PBE0-D3(BJ)//ωB97X-D3(BJ) run on reaction RuCl2(CO)3(g) + SiH4(g) → Ru(SiH3)Cl(CO)3(g) + HCl(g) (remark: not checked against measurements) finished: ΔH‡ (298 K, singlet path, vs. separated reactants) = -6.6 kJ/mol
r²SCAN-D4//PBE0-D3(BJ) run on gas-phase reaction B(nPr)Cl2 → BHCl2 + propene (remark: the same calculation in ωB97M-V missed its lab check) finished: enthalpy of activation at 298 K (one step) = 150.7 kJ/mol
ωB97M(2)//PBE0-D3(BJ) run on gas-phase reaction Al(N(CH3)2)F2 → AlHF2 + CH3NCH2 (remark: the same calculation in ωB97M-V missed its lab check on main-group barriers; the saddle lies below the separated products) finished: activation enthalpy at 298 K (one step) = 167.8 kJ/mol
ωB97M-V//ωB97X-D3(BJ) run on gas-phase reaction SiH4 + HCl → SiH3Cl + H2 (remark: this method missed its lab check on activation energies) finished: ΔH‡ (298 K, singlet path, vs. separated reactants) = 155.3 kJ/mol
PW6B95-D3(BJ)//ωB97X-D3(BJ) run on gas-phase reaction between MoOF4 and CH3 yielding MoOF3 and CH3F by abstraction (remark: the same calculation in ωB97M-V missed its lab check on activation energies) finished: activation enthalpy at 298 K relative to the separated reactants on the doublet surface = 17.1 kJ/mol
ωB97M-V//ωB97X-D3(BJ) run on gas-phase ligand exchange Ru(C2H5)Cp(CO)2 + SiCl4 → RuCpCl(CO)2 + SiCl3CH2CH3 (remark: not checked against measurements; part of the path wasn't followed, so the barrier may be higher) finished: ΔH‡ (298 K, singlet path, vs. separated reactants) = 135.7 kJ/mol
ωB97M-V//ωB97X-D3(BJ) run on gas-phase reaction CoCp(CO)2 + Si(OH)(NH2)3 → Co(OSi(NH2)3)(CO)2 + CpH, second reactant: a molecular model of a silanol on nitride; surface modeled: silicon nitride (remark: not checked against measurements; another of the model's groups binds in the highest saddle, which may lie too low) finished: ΔH‡ (298 K, triplet path, vs. separated reactants) = 75.5 kJ/mol
r²SCAN-D4//PBE0-D3(BJ) run on the gas-phase reaction GeH3(nPr) → GeH2 + C3H8 (remark: the same calculation in ωB97M-V missed its lab check) finished: enthalpy of activation at 298 K (one step) = 225.9 kJ/mol
ωB97M(2)//PBE0-D3(BJ) run on gas-phase reaction Hf(NEt2)(OMe)3 → HfH(OMe)3 + EtN=CHMe (remark: not checked against measurements; the saddle lies below the separated products) finished: enthalpy of activation at 298 K (one step) = 162.0 kJ/mol
ωB97M-V//PBE0-D3(BJ) run on gas-phase reaction SiMe3(iBu) → SiHMe3 + Me2C=CH2 (remark: not checked against measurements) finished: enthalpy of activation at 298 K (one step) = 336.5 kJ/mol, ΔG^‡ for one step at 298 K, 1 bar = 339 kJ/mol, ΔG^‡ for one step at 500 K, 1 bar = 341 kJ/mol, ΔG^‡ for one step at 700 K, 1 bar = 343 kJ/mol
PBE0-D3(BJ) run on gas-phase reaction Si(NEtMe)4 + H2O → Si(NEtMe)3(OH) + HNEtMe (remark: not checked against measurements; the barrier from the reactants' complex may be much higher) finished: one-step enthalpic barrier at 298 K, measured from the isolated reactants = 104.3 kJ/mol, entropy of activation at 298 K and 1 bar (elementary step, from separated reactants) = -173 J/(mol K)
CCSD(T)//ωB97X-D3(BJ) run on gas-phase reaction between MoO2I2 and NH3 yielding the addition product MoO(NH2)(OH)I2 (remark: not checked against measurements; its basis overbinds saddles with such heavy atoms, so the barrier is probably too low) finished: ΔH‡ (298 K, singlet path, vs. separated reactants) = 103.0 kJ/mol